Calculated properties

the reaction N2H4* → 2 NH2* on Ir(111) precovered with 3.1 acac per nm², 1.61 nm² cell, acac: acetylacetonate by r²SCAN+rVV10//rev-vdW-DF2 (remark: the same calculation in rev-vdW-DF2 missed its lab check on clean surfaces' barriers; the layer has a lower arrangement that the search missed; the search may have missed a lower arrangement of the layer; any barrier to entering the layer is left out) -> saddle-point energy with respect to the gaseous reactant -1.25 eV